Crystal; Symmetry; System; Theory; Remark; Result
diamond cubic Si; Fd-3m; Au on Si's site next to C on Si's site, charge -1, spin 1, about C3v symmetry, nucleus: Si with 4 Si at 2.36 Å, 7.69 Å from the atom with the most spin, mean of 6 alike; HSE06 hybrid DFT; the isotropic part lacks core polarization; "smallest-magnitude principal value of the ²⁹Si hyperfine tensor -3.07 MHz; ²⁹Si A-tensor principal component of second-largest magnitude -3.17 MHz; ²⁹Si principal hyperfine coupling constant of largest magnitude -5.81 MHz"
abstraction reaction WBr5 + CH3 → WBr4 + CH3Br in the gas phase; -; -; transition-state theory with Eckart tunneling on r²SCAN-D4//ωB97X-D3(BJ); "not checked against measurements; overstated, as the saddle lies below the reactants; strong spin-orbit coupling is left out"; "decadic logarithm of the reaction rate constant in cm³ per molecule per second at 100 °C in the high-pressure limit -11.0; decadic logarithm of the reaction rate constant in cm³ per molecule per second at 200 °C in the high-pressure limit -11.3; decadic logarithm of the reaction rate constant in cm³ per molecule per second at 300 °C in the high-pressure limit -11.5; decadic logarithm of the reaction rate constant in cm³ per molecule per second at 400 °C in the high-pressure limit -11.6"
amorphous indium gallium zinc oxide with an atomic ratio of In:Ga:Zn = 2:1:1; -; "O atom (neighbours In at 2.08 Å (which has 6 O), In at 2.15 Å (4 O), In at 2.15 Å (5 O), In at 2.57 Å (5 O); 3.49 Å from the defect) at an O vacancy (charge 0; the missing O was bonded to 4 In; nearest metals In at 1.9 Å, In at 2.2 Å, In at 2.6 Å, In at 2.7 Å and Zn at 3.2 Å)"; r2SCAN meta-GGA; "not checked against measurements; a learned potential made the glass; with the core hole its sign may differ"; "initial-state O 1s core-level shift (CLS) from the mean O binding energy in the defect-free film 0.17 eV; initial-state chemical shift of the O 1s XPS binding energy from the same atom's defect-free value 0.43 eV"
cubic GaP; -; Zr_{Ga} defect, defect charge of +1; HSE06 hybrid DFT; from a small supercell, whose images affect the defect strongly; Zr self-force constant (same in all directions) 14.3 eV/Å²
the gas-phase dissociative ionization e⁻ + GaMe(OMe) → Ga(OMe) + CH3⁺ + 2 e⁻; -; -; ωB97M-V//ωB97X-D3(BJ); not checked against measurements; thermochemical threshold at 0 K 10.58 eV
polar orthorhombic (Pca21) HfO2 with Gd on 3.12% of the cation sites and Nb on 3.12% of the cation sites; -; stress-free, one quasi-random Hf30GdNbO64 cell; r2SCAN meta-GGA; not checked against measurements; "bulk modulus (Voigt–Reuss–Hill average) 215 GPa; VRH shear modulus 114 GPa"
pristine TiN(100); -; "reaction Ru(PhEt)(Et-chd) → Ru(PhEt)* + Et-chd* (Ru(PhEt)(Et-chd) = (1-ethyl-1,4-cyclohexadiene)(ethylbenzene)ruthenium) at a full inhibitor layer of bis(dimethylamino)dimethylsilane (bound by SiMe2(NMe2)2 → SiC4H12N* + C2H6N*; 1.1 per nm²), less one molecule per cell,, 1.78 nm² supercell"; optB88-vdW//r²SCAN+rVV10; "not checked against measurements; from a constrained structure, not a true saddle; its electronic state is in doubt"; "TS energy relative to separated reactants -0.69 eV; activation energy Ea referenced to the adsorbed state 0.65 eV; transition-state energy difference between the inhibited and uninhibited surfaces (inhibited − uninhibited, each at its best site) -0.67 eV"
amorphous Al2O3 with 7.2 OH per nm²; -; "reaction [C4H4N]* + MoCl5 → Cl* + [C4H4N]MoCl4 at a full inhibitor layer of pyrrole (bound by pyrrole + OH* → C4H4N* + H2O; 2.7 per nm²), less one molecule per cell,, 1.11 nm² cell, gas at 10 Pa"; transition-state theory on r²SCAN+rVV10; "not checked against measurements; in the adsorbed product the ligand only bridges to the surface; one patch of a glass that a learned potential made; the slab has a lower form; with estimated vibrations"; "Arrhenius activation energy of the gaseous product's desorption step, 400 °C 0.98 eV; log10 of the pre-exponential of the product desorption step in s⁻¹ at 400 °C 18.5; base-10 logarithm of the product desorption rate constant in s⁻¹ at 400 °C 11.1"
surface reaction RuO4_ads → RuO3_ads + O_ads on Ru(0001) with 5.9 × 10¹⁴ cm⁻² of preadsorbed O; -; surface cell area 1.02 nm²; harmonic transition-state theory on r²SCAN+rVV10//rev-vdW-DF2; "the same calculation in rev-vdW-DF2 missed its lab check on clean surfaces' barriers; no saddle was found on the path; may be too fast, as any rise to the separated fragments isn't counted"; log10 of the reactive sticking coefficient at 300 °C, neglecting site blocking by the layer 0.0
loss of one H atom from adsorbed CH3CH to the Ir(111) surface, leaving CH2CH* and H*; -; -; optB88-vdW//rev-vdW-DF2; not checked against measurements; energy of reaction with all species adsorbed separately -0.26 eV
O2 adsorbed on Ni(111); -; -; rev-vdW-DF2; -; "ΔZPVE on adsorption 0.03 eV; net charge of the adsorbed species by Bader analysis -0.86 e; ΔWF on adsorption, 0.85 nm² per adsorbate 0.35 eV; harmonic ν_max of the adsorbate 642 1/cm"
Mg/Ti co-doped rocksalt AlN with 25% Mg and 25% Ti on the cation sites; -; fully relaxed, single Al24Mg12Ti12N48 SQS; DFT (PBEsol); the same calculation in r2SCAN+rVV10 missed its lab check; energy above the wurtzite phase -49.8 meV per formula unit